Simulation summary

v2-sregTM run on Mg14CrGa [P-6m2], neutral Mg vacancy (next to 2 Ga and 10 Mg), 32-atom cell finished: D(E) averaged from about 0.4 eV below to about 0.4 eV above EF = 0.415 states/eV per atom, spin polarization near EF = -5.89 %, highest spin moment of any atom = 3.820 μB
WC run on WPt6Ag [P4/mmm, tetragonal], neutral tungsten monovacancy (V_W), simulation box of 32 atoms finished: D(E) averaged from about 0.4 eV below to about 0.4 eV above EF = 0.828 states/eV per atom
SCAN+rVV10 run on Mo3Ir [Pm-3n, cubic], indium replacing iridium (In_Ir), substitution level 1/8 finished: D(E) averaged from about 0.4 eV below to about 0.4 eV above EF = 0.946 states/eV per atom
WC run on LaLuRh5B4 [Fmm2, orthorhombic] finished: D(E) averaged from about 0.4 eV below to about 0.4 eV above EF = 0.346 states/eV per atom
r2SCAN+SOC run on W2Mo3AlN6 [P3m1, trigonal], neutral tungsten monovacancy (V_W) (site 2 of 2), simulation box of 48 atoms finished: D(E) averaged from about 0.4 eV below to about 0.4 eV above EF = 0.496 states/eV per atom
PBEsol run on WPt3Ag2 [P4/mmm, tetragonal] finished: D(E) averaged from about 0.4 eV below to about 0.4 eV above EF = 0.609 states/eV per atom
HISS run on NbB2 [P-3m1], Si substituting for Nb, 1 in 18 finished: D(E) averaged from about 0.4 eV below to about 0.4 eV above EF = 0.264 states/eV per atom
LDA run on Y2PtSi3 [P6/mmm, hexagonal], copper replacing platinum (Cu_Pt), substitution level 1/4 finished: D(E) averaged from about 0.4 eV below to about 0.4 eV above EF = 0.343 states/eV per atom
rVV10 run on 1T-NbSe2, zinc replacing niobium (Zn_Nb), substitution level 1/9 finished: D(E) averaged from about 0.4 eV below to about 0.4 eV above EF = 0.530 states/eV per atom
r2SCAN+SOC run on NaPd3Si2 [Imm2, orthorhombic], neutral sodium monovacancy (V_Na) (site 1 of 2), simulation box of 36 atoms finished: D(E) averaged from about 0.4 eV below to about 0.4 eV above EF = 0.231 states/eV per atom
HISS run on Co3PtAl4 [P4/mmm, tetragonal], nickel replacing cobalt (Ni_Co) (site 3 of 3), substitution level 1/12 finished: D(E) averaged from about 0.4 eV below to about 0.4 eV above EF = 0.203 states/eV per atom
MGGAC run on Hf3GaN2 [P6_3/mmc, hexagonal] finished: D(E) averaged from about 0.4 eV below to about 0.4 eV above EF = 0.329 states/eV per atom
r2SCAN-L run on Ta4MoSe10 [Cm], Sb substituting for Ta (site 3 of 4), 1 in 12 finished: D(E) averaged from about 0.4 eV below to about 0.4 eV above EF = 0.490 states/eV per atom
HSE06 run on Pd3Sb2S2 [I2_13, cubic] finished: D(E) averaged from about 0.4 eV below to about 0.4 eV above EF = 0.210 states/eV per atom
vdW-DF3-opt2 run on Nb2W8Mo [C2/m, monoclinic] finished: D(E) averaged from about 0.4 eV below to about 0.4 eV above EF = 0.440 states/eV per atom
r2SCAN run on Au3Cu5 [Cmmm] finished: D(E) averaged from about 0.4 eV below to about 0.4 eV above EF = 0.260 states/eV per atom